trigonal CaCl6RbSb (P312) was studied in PBEsol0, where its theoretical lowest direct band-gap energy E_dir equals 5.137 eV.
Within PBEsol+D3(BJ), GaAlS3 (Cmc21) (-2.25% biaxial strain in the (010) plane, other dimensions held) is found to have a theoretical lowest direct band-gap energy E_dir of 2.732 eV.
BaLa2O4 (Cmcm) was studied in r²SCAN0, where its theoretical lowest direct band-gap energy E_dir equals 5.108 eV.
Within evGW0@r²SCAN, monoclinic Cl4H2Si2 (P21/c) is found to have a theoretical lowest direct band-gap energy E_dir of 7.722 eV.
triclinic C15H15N3O2 (P-1) was studied in HISS, where its theoretical lowest direct band-gap energy E_dir equals 2.322 eV and its hole effective mass (harmonic mean over directions) equals 2.469 mₑ.
cubic GeO3Zr (Pm-3m) was studied in HSEsol, where its theoretical lowest direct band-gap energy E_dir equals 2.785 eV and its median photon energy of the optical transitions equals 5.559 eV.
Within HSE, Bi2Te3 (Fdd2) (+2% biaxial strain in the (100) plane) is found to have a theoretical lowest direct band-gap energy E_dir of 0.898 eV. Measurements on unstrained Bi2Te3 (R-3m) find a smallest direct gap of 0.18 eV.
Within PBE0, zircon-type BiO4V (+2.4% biaxial strain parallel to (001), zero out-of-plane strain) is found to have a theoretical lowest direct band-gap energy E_dir of 4.753 eV.
orthorhombic Ca2CdO3 (Immm) was studied in r²SCAN+D3(BJ), where its theoretical lowest direct band-gap energy E_dir equals 3.287 eV.
cubic AgSbSr2 (Fm-3m) was studied in HSE, where its theoretical lowest direct band-gap energy E_dir equals 0.302 eV.
Within HSE, Cu2ZnGeS2Te2 (C2) (+1.2% biaxial strain in the (001) plane) is found to have a theoretical lowest direct band-gap energy E_dir of 1.085 eV, an E(ε) − E(0) of 1.985 meV/atom and a direction-averaged in-plane stress σ_ip (positive for tension) of 1.146 GPa.
Within HSE06+D3, C4H5NO3 (P212121) (at 4 GPa) is found to have a theoretical lowest direct band-gap energy E_dir of 5.675 eV.
LiNbO3-type O3TiZn (R3c) was studied in HSE, where its theoretical lowest direct band-gap energy E_dir equals 4.649 eV. When O3TiZn (R-3) is measured, the band gap is 3.1 eV.
Within r²SCAN-L, trigonal CsInMo2O8 (P-3m1) is found to have a theoretical lowest direct band-gap energy E_dir of 4.411 eV.
cubic GeLi2Mg (F-43m) was studied in TASK, where its theoretical lowest direct band-gap energy E_dir equals 2.932 eV.
Within HSE, ZrSeTe (I212121) (+0.5% uniaxial strain along [010]) is found to have a theoretical lowest direct band-gap energy E_dir of 2.134 eV, a median photon energy of the optical transitions of 4.676 eV, an E(ε) − E(0) of 0.022 meV/atom and a uniaxial stress (tension positive) of 0.060 GPa.
BaSBr (Immm) was studied in HSE, where its theoretical lowest direct band-gap energy E_dir equals 3.451 eV.
Within r²SCAN, orthorhombic AlIn3P2Sb2 (Amm2) (+1% uniaxial deformation along [100]) is found to have a theoretical lowest direct band-gap energy E_dir of 0.342 eV.
Within GW (G₀W₀@r²SCAN), RuGa2 (Fddd) (+1% biaxial strain in the (001) plane, other dimensions held) is found to have a theoretical lowest direct band-gap energy E_dir of 1.464 eV.
Within PBEsol+D3, C6H18N8O6S2 (P-1) (-3.6% biaxial strain in the (001) plane) is found to have a theoretical lowest direct band-gap energy E_dir of 2.916 eV.
hexagonal Mg3S2Te (P63mc) was studied in CAM-B3LYP, where its theoretical lowest direct band-gap energy E_dir equals 4.983 eV.
trigonal Cd2Mg6S5Te3 (P3m1) was studied in optB88-vdW, where its theoretical lowest direct band-gap energy E_dir equals 0.647 eV.
Within HSE, Pb2In2S3Po2 (P-3m1) (+1.6% biaxial strain in the (0001) plane) is found to have a theoretical lowest direct band-gap energy E_dir of 0.376 eV.
GaBN2 (P3m1) (+2% biaxial strain in the (0001) plane, other dimensions held) was studied in QSGW, where its theoretical lowest direct band-gap energy E_dir equals 5.444 eV.